Simulation summary

Ta2Nb2Pt [#8] by HSE => density of electronic states g(E) within roughly 0.2 eV on either side of the Fermi level 0.629 states/eV per atom